Cr3CaNa4O12 in I-42d was studied in r2SCAN meta-GGA, where its net magnetic moment μ equals 0.00 Bohr magnetons per atom.

the HfMg2CaLi2N4 (01-14) surface in P-3m1 was studied in r2SCAN+rVV10, where its surface energy γ equals 1.36 J m⁻².

Within HSE06 hybrid DFT, Sr4Sb2O in Pnma is found to have a calculated energy band gap of 1.71 eV.

Within r2SCAN meta-GGA, Mn6Ge in P-1 is found to have a volume per atom of 14.4 Å3/atom.

Within HSE06+D3, CdCu2GeTe3Se in Cm is found to have a volume per atom of 26.0 Å3/atom.

Within derived from HSE06, and from the study of doping limits (r2SCAN+rVV10, against HSE06's band edges), Sr3N2H4 in R-3m is found to have an energy difference between the n-type and p-type doping limits of 0.24 eV.

Within r2SCAN meta-GGA, Al2Nb3Sc2Si2 in Pnma is found to have a density of 4.99 g/cm3, an energy relative to competing phases of 65 meV/atom, a cohesive energy per atom of 5.46 eV/atom and a Fermi-level density of states of 0.63 per eV per atom.

RuMgNa2H6 in Fm-3m was studied in r2SCAN meta-GGA, where its net magnetic moment μ equals 0.00 Bohr magnetons per atom.